First-principles data

[hybrid DFT (HSE06)] HfRuFeGe (F-43m), lattice fixed to that of TiRuFeGe: net magnetic moment = 0.00 μB/atom
[vdW-DF-C09] InMnGaCl6 (P312), (10-10)-layered antiferromagnetic order: computed band gap = 1.56 eV
[DFT-PBEsol] InAlO3 (P6_3/mmc): bulk modulus = 197 GPa
[DFT-PBEsol] BaAl2ZrO6 (P2_1/c), +1.2% equibiaxial strain in (001): computed band gap = 3.99 eV
[BEEF-vdW] Y3Sc3Al2N8 (R3m): computed band gap = 0.27 eV
[hybrid DFT (HSE06)] B1 LaBi (remark: doubtful: it includes the strain energy of another functional's geometry): formation energy = -1.30 eV/atom; vs experiment: formation enthalpy -53 kcal/mol, or -1.15 eV/atom (NaCl type)
[hybrid DFT (HSE06)] Cs2CuAuCl2Br4 (I4/mmm), -3% [100] uniaxial strain: mean electron effective mass = 0.45 m_e
[DFT (r2SCAN)] FeTi2Ge2 (P4/mbm) (remark: doubtful): volume = 15.1 Å³/atom